HoScRe3Os in P63mc, (10-12) surface; r2SCAN; surface energy γ 2.55 J m-2
Ag1 K1 Te1 in P6₃/mmc; r²SCAN+rVV10; modulus of rigidity 17 GPa; elastic modulus (E) 44 GPa
Al1 As1 Be1 Ge2 Te1 in P3m1; r²SCAN+rVV10; theoretical density 4.67 g/cm^3; energy above the convex hull of competing phases 81 meV per atom; cohesive energy 3.83 eV atom⁻¹
spinel sodium molybdate; DD-r²SCANH with spin-orbit coupling; minimum direct energy gap less the fundamental gap with the dielectric-dependent hybrid DD-r²SCANH 0.01 eV